Simulation summary

At the r2SCAN level, the O_N defect (next to 5 Hf and 1 Ti) in Hf₂TiN₃ (hafnium titanium nitride) (P2₁/m) (1 in every 12 substituted) shows a lattice parameter a of 5.454 Å, a cell parameter along the b axis of 3.150 Å, a c-axis lattice parameter of 7.681 Å, an average distance from the dopant site to its 6 nearest neighbors of 2.310 Å and a change in cell volume per atom of 0.155 %.
At the r2SCAN level, the Zr-Ta-V compound ZrTaV₄ (F4̄3m) shows a lattice parameter a of 7.217 Å.
At the r2SCAN level, ZrNbSb (zirconium niobium antimonide) (Pnma) shows a lattice parameter a of 7.373 Å, a cell parameter along the b axis of 3.811 Å, a c-axis lattice parameter of 8.955 Å, a crystal density of 8.075 g/cm³, a ⟨dNN⟩ of 2.835 Å and a shortest nearest-neighbor distance of 2.787 Å.
According to r2SCAN, the Sn_Ga defect (site 1 of 2) in In₃Ga₂Al₃As₈ (indium gallium aluminum arsenide) (Cm) (1 in every 6 substituted) has a lattice parameter a of 7.196 Å, a cell parameter along the b axis of 4.154 Å, a c-axis lattice parameter of 27.14 Å, an average distance from the dopant site to its 4 nearest neighbors of 2.676 Å and a change in cell volume per atom of 1.573 %.
At the r2SCAN level, the Zn_Ag defect (site 1 of 2) in Ag₂CuAsS₄ (I4̄) (1 in every 10 substituted) shows a lattice parameter a of 5.668 Å, a c-axis lattice parameter of 10.41 Å, an average distance from the dopant site to its 4 nearest neighbors of 2.364 Å and a change in cell volume per atom of -0.298 %.
At the r2SCAN level, K substituting for Ca in CaAl2S4 (I422) (1 in 4) shows a lattice parameter a of 7.340 Å, a c-axis lattice parameter of 5.906 Å, an average distance from the dopant site to its 8 nearest neighbors of 3.224 Å and a change in cell volume per atom of 3.256 %.
At the r2SCAN level, the Fe_Cu defect in stannite Cu₂CdGeSe₄ (I4̄2m) (1 in every 8 substituted) shows a lattice parameter a of 5.782 Å, a c-axis lattice parameter of 11.13 Å, an average distance from the dopant site to its 4 nearest neighbors of 2.428 Å and a change in cell volume per atom of 0.689 %.
According to PBEsol, the Pt_Co defect (site 3 of 4) in Ta-Nb-Ru-Co compound Ta₂Nb₂RuCo₇ (C2/m) (1 in every 21 substituted) has a lattice parameter a of 8.354 Å, a cell parameter along the b axis of 4.733 Å, a c-axis lattice parameter of 8.201 Å, an average distance from the dopant site to its 6 nearest neighbors of 2.469 Å and a change in cell volume per atom of 1.342 %.